First-principles data

Q: What does ωB97M-V//ωB97X-D3(BJ) give for gaseous TiH3 (name: titanium trihydride)?
A: The proportion of Ti 3d character in the extra electron's orbital in the optimised anion structure is 97 % and the rms radius of the added electron's orbital at the anion equilibrium geometry is 1.1 Å.

Q: What does HSE06 hybrid DFT give for a pair made of substitutional gallium and substitutional zinc in diamond cubic Si (charge 0, spin 1/2, about Cs symmetry, nucleus: Ga with 3 Si at 2.36 to 2.38 Å, part of the defect, 4.12 Å from the atom with the most spin) (remark: probably depends on the cell's size; the isotropic part lacks core polarization)?
A: The principal value of A(⁶⁹Ga) closest to zero is -3.98 MHz, the intermediate-magnitude principal value of the ⁶⁹Ga hyperfine tensor is -20.6 MHz and the largest-magnitude principal value of the ⁶⁹Ga hyperfine tensor is -26.8 MHz.

Task: estimate the r2SCAN+rVV10 result for the reaction O-H* + MoO2Cl2 → O-MoO2Cl* + HCl at a full inhibitor layer of bis(dimethylamino)dimethylsilane (bound by SiMe2(NMe2)2 + H* → SiC4H12N* + C2H7N; 1.8 per nm²), less one molecule per cell, on a-Al2O3 slab with 7.2 surface OH per nm² (surface cell area 1.11 nm²) (remark: one patch of a glass that a learned potential made; the slab has a lower form).
Answer: H–Cl distance of the forming or breaking bond in the activated complex 1.50 Å, Mo–O distance of the forming or breaking bond in the activated complex 1.91 Å, O–H distance of the forming or breaking bond in the activated complex 1.26 Å and Mo–Cl distance of the forming or breaking bond in the activated complex 2.96 Å

Task: estimate the r2SCAN ΔSCF result for a carbon–silicon divacancy in 4H-SiC (space group P6_3mc) (4H polytype, charge -2, on the Si site with 4 C at 1.88 to 1.89 Å and the C site with 4 Si at 1.88 to 1.90 Å, atom: Si with 4 C at 1.78 to 1.91 Å, 3.0 Å from the defect) (remark: such values missed their lab check; the frozen core may make Si's shifts 10 to 20% too large).
Answer: Si 2p core-level shift relative to the same site in the perfect crystal -1.27 eV, Si 2p BE shift referenced to the mean over Si sites in the pristine host -1.25 eV, Si 2p initial-state CLS vs. the equivalent site in defect-free bulk -1.24 eV and final-state relaxation contribution to the Si 2p BE shift from the perfect-lattice value at the same site -0.03 eV

Q: What does r2SCAN+rVV10 on rescaled r2SCAN geometries give for the bound H–vacancy pair, with the vacancy on the V site, in VN (space group P-6m2) (remark: not checked against measurements)?
A: The base-10 logarithm of the number of vacancies per host atom needed to bind half of the hydrogen atoms at 100 °C is -8.5, the base-10 logarithm of the number of vacancies per host atom needed to bind half of the hydrogen atoms at 400 °C is -5.2 and the base-10 logarithm of the number of vacancies per host atom needed to bind half of the hydrogen atoms at 800 °C is -3.7.

Task: estimate the transition-state theory on optB88-vdW//r2SCAN+rVV10 result for the reaction O-H* + Ru(dmbd)(CO)3 → O-Ru(CO)3(dmbd·H)* (Ru(dmbd)(CO)3 = tricarbonyl(2,3-dimethylbutadiene)ruthenium) on a-TiO2 slab with 4.1 surface OH per nm² (supercell area 1.46 nm², p_gas = 10 Pa) (remark: r2SCAN+rVV10 missed its lab check on sticking probabilities; a lower path may exist; one patch of a glass that a learned potential made; the product can fall back, so it assumes a further step that takes 1 s).
Answer: common logarithm of the net per-site reaction rate in s⁻¹ at 150 °C, competition from other reactions ignored -5.9, common logarithm of the net per-site reaction rate in s⁻¹ at 250 °C, competition from other reactions ignored -7.7, common logarithm of the net per-site reaction rate in s⁻¹ at 350 °C, competition from other reactions ignored -8.9 and common logarithm of the net per-site reaction rate in s⁻¹ at 450 °C, competition from other reactions ignored -9.7

Task: estimate the r2SCAN meta-GGA result for the N-for-O substitution in amorphous Ga-Zn oxide with 2 Ga to every 1 Zn (on a threefold-coordinated O site with Ga neighbors at 1.87, 1.90 and 1.94 Å in the pristine host) (remark: a learned potential made the glass; not checked against measurements, and a related check on crystals missed; one site in one model).
Answer: energy of the oxygen vacancy filling reaction with half a molecule of N2 (defect charge 0 unfilled and -1 filled, Fermi level at the conduction band minimum, negative if favoured) -1.23 eV and energy of the oxygen vacancy filling reaction with half a molecule of N2 (defect charge +2 unfilled and -1 filled, Fermi level at the conduction band minimum, negative if favoured) -2.01 eV

Task: estimate the r2SCAN meta-GGA result for V substituting for Ru at the I1 intrinsic stacking fault on (0001) in Ru (space group P6_3/mmc) (remark: not checked against measurements; the reference site may not be converged).
Answer: E_seg at the site nearest the fault plane, negative for binding -0.027 eV and ΔE_seg (most favorable site near the fault, negative = segregation favored) -0.031 eV

Task: estimate the r2SCAN meta-GGA result for polar orthorhombic (Pca21) Hf0.5Zr0.5O2 with Gd on 18.8% of the cation sites and compensating vacancies on 4.69% of the O sites (zero stress, single Hf13Zr13Gd6O61 SQS, single domain, axis 1 ∥ long axis, axis 3 ∥ P (fluorite reference)) (remark: not checked against measurements; the polar phase is strongly distorted; a more distorted form of the stress-free polar phase is lower).
Answer: C11 314 GPa, C22 366 GPa, C33 360 GPa, C23 130 GPa, C13 105 GPa and C12 130 GPa

Q: What does DFT (PBEsol) give for a single Cu adatom on Ru(1 ML, pseudomorphic)/Rh(111) (remark: not checked against measurements; the added element's arrangement is assumed)?
A: The minimum activation energy for surface diffusion by hopping is 0.122 eV.

Task: estimate the B2GP-PLYP-D3(BJ)//ωB97X-D3(BJ) result for dissociative electron attachment to gas-phase MoF5(NH2) yielding F⁻ and MoF4(NH2) (remark: not checked against measurements).
Answer: thermodynamic threshold energy at 0 K -0.07 eV

Q: What does HISS give for a peroxide O-O bond arising from self-trapping of holes (net charge +2) in amorphous In-Ga-Zn-O with [In]:[Ga]:[Zn] = 1:3:2 (on atoms no more than a few Å from an O site at the VB top that originally had Zn–O bonds of 1.89 and 1.98 Å and one In–O bond of 2.04 Å) (remark: a learned potential made the glass; not checked against measurements, and a related check on crystals missed; a single hole may be bound too weakly; one site in one model)?
A: The effective U parameter (correlation energy) is 0.17 eV.

Q: What does transition-state theory on rev-vdW-DF2//r2SCAN+rVV10 give for the reaction O-H* + Mo(NtBu)2(NMe2)2 → O-Mo(NtBu)2(NMe2)* + HNMe2 (Mo(NtBu)2(NMe2)2 = bis(tert-butylimido)bis(dimethylamido)molybdenum) at a full inhibitor layer of trimethoxy(propyl)silane (bound by Si(nPr)(OMe)3 + H* → SiC5H13O2* + CH4O; 2.8 per nm²), less one molecule per cell, on a-SiO2 slab with 4.1 surface OH per nm² (supercell area 1.45 nm², p_gas = 10 Pa) (remark: not checked against measurements; one patch of a glass that a learned potential made; the slab has a lower form; with estimated vibrations)?
A: The Arrhenius activation energy Ea with the adsorbed state as initial state, T = 250 °C is 0.89 eV, the log k (base 10, k in s⁻¹) for the surface reaction from the adsorbed state at 250 °C is 1.3, the log10(k_rev/s⁻¹) at 250 °C is 8.7, the Arrhenius activation energy for product desorption into the gas phase at 250 °C is 0.86 eV, the log10(k_des/s⁻¹) of the gaseous product at 250 °C is 11.2 and the log10 of the reaction probability at 250 °C is -11.3.

Task: estimate the HSE06 on r2SCAN geometries result for an O atom (bonded to 4 In; 3.72 Å from the defect) at interstitial H (charge -1; as a hydroxyl; nearest metals Ga at 2.4 Å, Zn at 2.5 Å, Ga at 2.8 Å, Ga at 2.9 Å and In at 3.0 Å) in amorphous In-Ga-Zn oxide (In:Ga:Zn = 4:2:3) (remark: such values missed their lab check; a learned potential made the glass; it may ionize in a larger cell; metals trap two of the electrons, and in HSE06 such forms are almost never as stable as charge +1; includes a lasting rearrangement of the glass; the sign means little, as η is near 1).
Answer: oxygen-17 quadrupolar coupling C_Q 1.89 MHz

Task: estimate the r2SCAN + Boltzmann transport with a constant mean free path result for Hf2CuGe4 (space group Cmcm) (at the r2SCAN equilibrium geometry, lattice constants ordered c < a < b) (remark: this method missed its lab check; so anisotropic that a polycrystal's value can lie far from the mean).
Answer: apparent carrier density 1/(e·abs(⟨RH⟩)) at 295 K 0.718 ×10²² cm⁻³ and μ_Hall/ℓ (T = 295 K, MFP ℓ in nm) 3.88 cm2/V·s

Q: What does r2SCAN-D4//ωB97X-D3(BJ) give for gaseous Si2H4 (name: disilene)?
A: The IP_ad is 7.85 eV.

Task: estimate the RPBE result for a perfect crystal of fcc Cu (pulled normal to (210) at 0 K with the lateral lattice held and no shear, in its smallest cell, which allows no slip, tension positive).
Answer: normal stress at 18% strain 15.5 GPa, normal stress at 21% strain 16.2 GPa, normal stress at 24% strain 16.7 GPa, normal stress at 27% strain 17.0 GPa, normal stress at 30% strain 17.2 GPa and normal stress at 31.5% strain 17.2 GPa

Q: What does PBEsol + dilute-defect thermodynamics give for a vacant gold site in AuAl (space group P2_1/m) (monoclinic cell with β = 92°, site of point symmetry m and multiplicity 2, lowest such form identified) (remark: the same calculation in r2SCAN missed its lab check on diffusion in compounds)?
A: The effective defect formation energy E_f,eff from the local Arrhenius slope of concentration at 300 °C, stoichiometric compound is 0.91 eV, the effective formation energy at 300 °C with 0.2 at.% excess Al is 0.42 eV and the effective formation energy at 300 °C with 0.2 at.% excess Au is 1.39 eV.

Q: What does r2SCAN+rVV10 give for the etch step *HfCl3 + *O + HF(g) + H2O(g) → *HfCl3-F + *O-H + H2O(g) (HF splitting its H-F bond over HfCl3 and O, with H2O as the proton's relay) on chlorinated monoclinic HfO2(-111) holding 2.3 terminal Cl atoms and 6.9 bridging Cl atoms per nm² (1.31 nm² supercell) (remark: not checked against measurements; a barrierless path may exist; a better way to the gas may need less; a higher saddle may lie on the way; a lower path may exist; includes the strain of a crowded layer; the products lie above the transition state; the saddle covers only a later part of the step)?
A: The overall activation barrier including product desorption (maximum energy increase from any state to a subsequent one) is 1.35 eV.

Q: What does r2SCAN meta-GGA give for a Ge•(Si₂Ge) dangling bond near the relaxed Si0.25Ge0.75(001)/SiO2 boundary (1.4 Å into the Si0.25Ge0.75 from interface 1, total charge +1, reaction: Ge-H + H on an anion → bare Ge + H2) (remark: one path at one site in one model; the same calculation in HSE06 missed its lab check)?
A: The saddle-point energy referenced to the lone neutral dangling bond, a free H2 molecule and a hole at the Si0.25Ge0.75 VBM is 0.79 eV and the FS energy vs. bare neutral DB, H2(g) and a hole at the Si0.25Ge0.75 VB edge is 0.35 eV.

Task: estimate the LC-ωPBE-D3(BJ)/SMD//B3LYP-D4 with no outer waters result for the aqueous conversion of [CoCl(H2O)5]²⁺ (octahedral, singlet) to [CoCl(H2O)5]²⁺ (octahedral, quintet) (remark: not checked against measurements).
Answer: standard-state Gibbs free energy change (25 °C) 33.8 kJ/mol

Q: What does RPBE give for LaRh3Si2 (space group P6/mmm) (remark: not checked against measurements; the lattice has imaginary phonons at 295 K in one or more functionals)?
A: The product of bulk resistivity and electron mean free path for current along a, with constant mean free path is 42.4 ×10⁻¹⁶ Ω m², the (ρ₀λ)_c, constant mean free path is 8.29 ×10⁻¹⁶ Ω m² and the ρλ averaged over directions at constant λ is 17.9 ×10⁻¹⁶ Ω m².

Task: estimate the r2SCAN+rVV10 result for the reaction Si-N + HF → Si-F + H-N of one molecule with one Si-N bond in Si52N56H16 supercell representing Si-rich amorphous SiN:H with 13 at% H (at one 1.75 Å bond picked as typical, with the attacked Si bonded to 1 H and 3 N, and the leaving N to 3 Si at angles of 108° and 125° to the bond, at the transition state) (remark: the glass is a bond-switching model; the attacked bond doesn't fully break).
Answer: imaginary wavenumber ν̃‡ with the spectator glass atoms fixed 251 cm^-1, d(Si–N) between the attacked and leaving atoms 1.85 Å, internuclear distance r between the attacked silicon and the fluorine of the attacking molecule 2.16 Å, distance between the F of the molecule and the transferred H 1.38 Å and interatomic distance between the departing N and the migrating H 1.13 Å

Task: estimate the DLPNO-CCSD(T)/CBS//B3LYP-D4 plus ωB97M-V/SMD solvation result for the bond-cleaving attack of F⁻ in water on the Ti–N bond of TiF3-NH2 (a model cluster for an oxidized Ti nitride surface) (3 additional explicit waters, etchant concentration 1 mol/L, via initial coordination of the entering group to the metal) (remark: this method missed its lab check; the metal has fewer neighbors than in many solids, so may react far more easily than its film; the metal may hold too few waters; ωB97M-V's barriers on metals are below measured ones).
Answer: activation free energy at 25 °C (largest rise from the reactants or any earlier minimum) 48.5 kJ/mol and lg(k/s⁻¹) per bond from Eyring theory at 25 °C and c(etchant) = 1 mol/L 4.3

Task: estimate the r2SCAN-D4//ωB97X-D3(BJ) result for the Hf(NCO)3⁺ + NCO⁻ channel in the electron-impact ion-pair dissociation of gas-phase Hf(NCO)4 (remark: not checked against measurements).
Answer: thermodynamic threshold energy at 0 K 9.28 eV

Q: What does ωB97M-V//PBE0-D3(BJ) give for the gas-phase reaction Ru(C2H4)(CO)4 → Ru(CO)4 + C2H4 (remark: this method missed its lab check)?
A: The bond dissociation enthalpy at 298 K is 125.6 kJ/mol, the reaction Gibbs energy, ΔrG, at T = 298 K and p = 1 bar is 75 kJ/mol, the reaction Gibbs energy, ΔrG, at T = 500 K and p = 1 bar is 40 kJ/mol and the reaction Gibbs energy, ΔrG, at T = 700 K and p = 1 bar is 5 kJ/mol.

Task: estimate the B2GP-PLYP-D3(BJ)//ωB97X-D3(BJ) result for the gas-phase electron-impact dissociative ionization HfHF3 + e⁻ → H⁺ + HfF3 + 2e⁻ (remark: not checked against measurements).
Answer: thermodynamic threshold energy at 0 K 16.90 eV

Task: estimate the PBEsol on rescaled r2SCAN geometries result for an unsupported 2.22-nm-thick nanosheet with (111) faces, made of Ir (space group Fm-3m) (10-atomic-layer-thick film).
Answer: electronic density of states at the Fermi energy, N(EF) 1.09 states/(eV atom)

Q: What does ωB97M-V//ωB97X-D3(BJ) give for the gas-phase dissociative ionization e⁻ + InMe(NH2)2 → In(NH2)2⁺ + CH3 + 2 e⁻ (remark: not checked against measurements)?
A: The thermodynamic threshold energy at 0 K is 9.42 eV.

Task: estimate the HSE06 hybrid DFT result for wurtzite AlN doped with 41.7% Lu on the cation sites (zero pressure, one Al28Lu20N48 SQS) (remark: the same calculation in r2SCAN+rVV10 missed its lab check).
Answer: high-frequency relative permittivity ε∞ perpendicular to c 4.90 and ε∞ (E ∥ c) 5.08

Task: estimate the ωB97M-V/SMD//B3LYP-D4 result for the Si-N cleavage reaction in silicon nitride wet etching by aqueous HF2⁻ (model cluster Si(NH2)2F-NH2) (microsolvated by 3 extra waters, 1 mol/L etchant, associative route) (remark: this method missed its lab check; ωB97M-V's Si-N barriers are far below those from measured etch rates).
Answer: activation free energy at 25 °C (largest rise from the reactants or any earlier minimum) 39.1 kJ/mol, lg(k/s⁻¹) per bond from Eyring theory at 25 °C and c(etchant) = 1 mol/L 5.9 and decimal logarithm of the second-order Eyring rate coefficient per bond in dm³ mol⁻¹ s⁻¹ at 25 °C and infinite dilution 5.9

Q: What does r2SCAN meta-GGA give for an O atom (bonded to 1 In and 2 Ga; 2.75 Å from the defect) at interstitial H (charge -1; as H on metal; nearest metals Ga at 1.5 Å, Ga at 2.5 Å, Zn at 2.8 Å, Ga at 3.3 Å and Ga at 3.4 Å) in amorphous InGaZnO4 of low density (5.53 g/cm³) (remark: not checked against measurements; a learned potential made the glass; usually not the lowest form at this charge; includes a lasting rearrangement of the glass; without the cell's charged background, about 0.2 eV higher per unit of positive charge; with the core hole its sign may differ)?
A: The initial-state chemical shift of the O 1s binding energy from its mean in the defect-free film is 0.12 eV and the initial-state oxygen 1s core-electron binding energy minus that of the same atom without the defect is 0.04 eV.